First-principles data

amorphous InGaZnO4, In atom (neighbours O at 1.99, 2.02, 2.07 and 2.23 Å; nearest metal Zn at 2.97 Å; 2.47 Å from the defect) at an O vacancy (charge +2; the missing O was bonded to 1 In, 1 Ga and 1 Zn; nearest metals Ga at 2.1 Å, Zn at 2.1 Å, In at 2.5 Å, Ga at 3.0 Å and Zn at 3.4 Å) | LAK ΔSCF on r2SCAN geometries (remark: not checked against measurements; a learned potential made the glass; without the cell's charged background, about 0.2 eV higher per unit of positive charge) | In 3d chemical shift in binding energy, referenced to the average of all In sites in the defect-free film: 0.21 eV